First-principles data

NiPd8Cu2 (space group C2/m) | r2SCAN meta-GGA | magnetisation μ_0M 0.22 T | spin polarization at the Fermi level -43 %